First-principles data

formula; symmetry; case; method; remark; enthalpy relative to the P42/mnm phase [meV per atom]
CTe2; Pa-3; under 2 GPa pressure; rVV10; -; -25.39
CSe2; Pa-3; under 4 GPa pressure; SCAN; doubtful: it includes the strain energy of another functional's geometry; -16.76
CS2; Pbcn; under 1.5 GPa pressure; SCAN; doubtful: it includes the strain energy of another functional's geometry; -9.67